Simulation summary

| Formula | Space group | Case | Functional | Remark | Result |
|---|---|---|---|---|---|
| hexagonal gallium nitride | - | substitutional Ge on the Ga site next to substitutional Mn on the Ga site, charge +1, spin 2, about C1 symmetry, nucleus: Ga with 4 N at 1.93 to 1.95 Å, 3.21 Å from the atom with the most spin | DD-PBE0 on HSE06 geometries | - | ⁶⁹Ga quadrupolar coupling constant C$_{Q}$ 2.75 MHz; net spin within the atom's Voronoi cell 0.013 electrons |
| β-Ga2O3 | C2/m | N on O's site next to S on O's site, charge 0, spin 1/2, on the O site with 3 Ga at a mean 1.91 Å and the O site with 3 Ga at a mean 1.87 Å, about C1 symmetry, nucleus: Ga with 4 O at 1.83 to 1.86 Å, 3.29 Å from the atom with the most spin | DD-PBE0 on HSE06 geometries | this charge is never the stable one; the sign means little, as η is near 1 | ⁶⁹Ga quadrupolar coupling constant C$_{Q}$ -14.5 MHz |